[r2SCAN+rVV10] ordered Li₄Ba₁.₅Ca₁.₅Si₂N₆ in C2/m, #12: energy of formation = -1.11 eV/atom
[HSE] MgAl2SiN4 in P21: calculated least direct gap = 5.52 eV
[r2SCAN+rVV10] Bi₅Se₈ in R-3m, #166: volume = 28.8 Å³/atom
[HSE] dolomite (calcium magnesium carbonate): calculated band gap = 7.21 eV
[PBE0] AlScF₆ in Fm-3m, #225: net moment = 0.00 μB/atom
[r²SCAN] B2 AlPd in Pm-3m, #221: energy of formation = -0.89 eV/atom; vs experiment: AlPd (phase not stated): formation enthalpy -180 kJ/mol
[the RPA on formation and cohesion (on r2SCAN's orbitals)] Ir₃Os₃Re in P6₃/m, #176: formation energy by the RPA = -0.10 eV per atom, cohesive energy by the RPA = 8.05 eV per atom
[r²SCAN] Mg₂PBr in R-3m, #166: bulk modulus = 50 GPa